tantalum gallium nitride (Ta<sub>3</sub>GaN) [Cmcm, no. 63], (001) face, sites: 1
functional: RPA, on RPBE's structures
H adsorption energy (RPA): -1.05 eV